Calculated properties

Compound & Symmetry & System & Theory & Remark & Result \\
\hline
VPt$_8$ intermetallic & - & (110)-oriented film, about 12 Å thick & PBEsol & - & D(E) averaged from about 0.2 eV below to about 0.2 eV above E$_F$ 1.075 states/eV per atom \\
monoclinic NiWO$_4$ (nickel tungsten oxide) & P2$_1$/c & (001) facet, 7.5 Å film & r2SCAN & doubtful: the cell's symmetry or starting geometry may have kept it from a lower structure & surface energy per unit area 1.2 J/m² \\
tetragonal Cu$_4$MnTe$_4$ (copper manganese telluride) & I$\bar{4}$2m & - & r2SCAN & - & ΔE$_f$ -0.2 eV/atom \\
BaAl2Te4 & P4/nbm & (100) surface, 12.7 Å film & HSE06 & - & VBM depth below vacuum 6.0 eV \\
rhombohedral Hf$_2$Ti$_2$C$_3$N & R$\bar{3}$m & neutral Ti monovacancy (V$_{\mathrm{Ti}}$), 32-atom cell, from the pure elements & r2SCAN & - & energy of formation 7.0 eV \\
tetragonal MgZr$_3$Pd$_{12}$ intermetallic & P4/mmm & neutral Zr monovacancy (V$_{\mathrm{Zr}}$) (site 2 of 2), 32-atom cell, from the pure elements & r2SCAN+SOC & doubtful: it includes the strain energy of another functional's geometry & energy of formation 5.2 eV \\
tetragonal TiNb$_4$Ge$_3$ (titanium niobium germanide) & I4/mcm & (100) facet, 10.1 Å film & r2SCAN & - & vacuum work function 4.3 eV \\
orthorhombic NbW$_2$Mo$_4$ intermetallic & Fmmm & - & PBEsol & without LO-TO splitting & top zone-centre optical mode 257 1/cm \\
trigonal Ag$_3$Cu$_2$Al$_3$ intermetallic & P3m1 & (11$\bar{2}$0) facet, 5.7 Å film & PBEsol & - & surface energy per unit area 1.1 J/m² \\
orthorhombic Sc$_2$Co$_7$NiAl$_2$ intermetallic & Cmm2 & close pair & r2SCAN & - & shortest Ni···Ni pair distance d$_{min}$ 2.403 Å \\
tetragonal AgTeCl$_2$F$_4$ & I4/mmm & - & r2SCAN-L & doubtful: it includes the strain energy of another functional's geometry & excess enthalpy over a mechanical mixture of Fm$\bar{3}$m AgTeF$_6$ and Fm$\bar{3}$m AgTeCl$_6$ -11.51 meV/atom \\
monoclinic ordered Ga$_{0.6}$Al$_{0.4}$As$_{0.8}$Sb$_{0.2}$ & C2 & - & GFN1-xTB (tight binding) & - & volume per atom 24 Å3/atom \\